Simulation summary

Q: What does optB88-vdW//rev-vdW-DF2 give for the reaction Mo((CH3)3CN)2Cl2* → Mo((CH3)3CN)2Cl* + Cl* on Mo(110) (remark: this method puts whole depositions too far uphill)?
A: The Δ_rE for separately adsorbed species is -0.10 eV.

Q: What does rev-vdW-DF2//r²SCAN+rVV10 give for the reaction Si2H6 → SiH3* + SiH3* (dissociative adsorption) on bare Ru(0001) (1.01 nm² cell) (remark: not checked against measurements; other bonds change too)?
A: The energy of the product relative to the separated reactants is -5.17 eV.